First-principles data

[r2SCAN+D3(BJ)-ATM] Cs2VF4 (1 0 0) (I4/mmm), film 6.3 angstroms in thickness (remark: not the ground state; doubtful: it includes the strain energy of another functional's geometry): surface energy = 0.52 J/m²
[DFT (LDA)] Ga3Al2P4Sb (11-20) (R3m), film 3.9 angstroms in thickness (remark: doubtful: it includes the strain energy of another functional's geometry): surface energy = 0.70 J/m²
[DFT-PBEsol] Hf2Sn (0 0 1) (I4/mmm), film 4.8 angstroms in thickness: surface energy = 2.53 J/m²
[DFT-PBEsol] CaAuAl (1 0 0) (P4/nmm), film 19.3 angstroms in thickness: surface energy = 1.02 J/m²